First-principles data

With r2SCAN on r2SCAN+rVV10 geometries, we obtain for a P atom (bonded to 5 F) of gaseous phosphorus pentafluoride (PF5) (isolated molecular species) a Bader charge of P (ground state) of 3.90 e and a Bader charge of P (with the core hole, counting its charge) of 3.83 e.
With r2SCAN (VASP), we obtain for As-site P at the (111) ISF in GaAs in F-43m (defect charge of 0) a Bader charge of P (on the site nearest the fault plane) of -0.8 e, a shortest P-Ga distance (on the site nearest the fault plane) of 2.396 Å, a displacement of P off its site (on the site nearest the fault plane) of 0.00 Å, a Bader charge of P (far from the fault) of -0.8 e, a shortest P-Ga distance (far from the fault) of 2.393 Å and a displacement of P off its site (far from the fault) of 0.00 Å.
With r2SCAN on r2SCAN+rVV10 geometries, we obtain for a surface P atom (bonded to In, and to 3 O of the adsorbate; 1.9 Å below the adsorbate-free surface's top heavy atom) beside reacted O3 (split into 3 × O (on In and P)) on pristine InP(110) (surface coverage 0.68 nm⁻²) (remark: other products may be lower) a Bader charge of P (ground state) of 2.56 e and a Bader charge of P (with the core hole, counting its charge) of 2.36 e.
With r²SCAN, we obtain for P trapped at a vacancy in Ir in Fm-3m (P next to 12 Ir) a Bader charge of P of 0.18 e and a Bader volume of P of 12.1 Å³.
Calculations on the fluorine–phosphorus complex (F(N)–P(N)) in wurtzite GaN (charge 0, atom: P with 4 Ga at 2.22 to 2.28 Å, part of the defect) with r²SCAN yield a Bader charge of P (ground state) of -1.03 e.
With r²SCAN, we obtain for the phosphorus–nitrogen complex (P(Si)–N(i)) in 4H-SiC (4H polytype, charge 0, on the Si site with 4 C at 1.89 to 1.90 Å, atom: P with 1 N at 1.57 Å and 3 C at 1.79 to 1.81 Å, part of the defect) a Bader charge of P (ground state) of 2.66 e.
Calculations on a P atom (bonded to 3 H, and to Hf of the surface) of intact adsorbed PH3 on hydroxylated m-HfO2(-111) with terminal and bridging OH coverages of 2.3 and 2.3 nm⁻² (surface coverage 0.76 nm⁻²) with r2SCAN on r2SCAN+rVV10 geometries yield a Bader charge of P (ground state) of 1.48 e, a Bader charge of P (with the core hole, counting its charge) of 0.34 e and an adsorbate's gain of Bader electrons with the core hole (which overstates the charge transfer) of 0.19.
With r²SCAN, we obtain for P bound to the Al vacancy in NiAl in Pm-3m (P coordinated by 8 Ni and 6 Al) a Bader charge of P of -0.53 e and a Bader volume of P of 13.5 Å³.